At the transition-state theory on optB88-vdW//r²SCAN+rVV10 level, the reaction O-H* + HfCl4 → O-HfCl3* + HCl on amorphous SiO2 with 4.1×10¹⁴ OH/cm² (1.45 nm² cell, gas at 10 Pa) (remark: r2SCAN+rVV10 missed its lab check on sticking probabilities; one patch of a glass that a learned potential made; the slab has a lower form) shows an Arrhenius parameter E_a for the rate constant from the adsorbed state at 250 °C of 0.46 eV, a lg(k/s⁻¹) for the reaction starting from the adsorbed state, 250 °C of 8.1, a log10 of the reverse rate constant in s⁻¹ at 250 °C of 9.3 and a log10 of the reactive uptake coefficient at 250 °C of 0.0.